At the HSE06 with r2SCAN's spin-orbit shift level, a MgAl₂S₄/SnSe₂ heterobilayer shows a calculated bandgap of SnSe₂ of 1.45 eV and a calculated bandgap of MgAl₂S₄ of 3.02 eV.